First-principles data

β-Ga$_2$O$_3$ (space group #12), beryllium on the gallium site, on the Ga site with 4 O neighbours at a mean 1.84 Å, net spin 1 μB at charge 0 and 0 μB at charge -1 | DD-r²SCAN (remark: the carrier changes its orbital on the way; such barriers missed their lab check, and real ones can be far lower) | classical capture barrier from the configuration-coordinate curves (electron capture at charge 0): 0.59 eV | Marcus capture barrier (electron capture at charge 0): 0.51 eV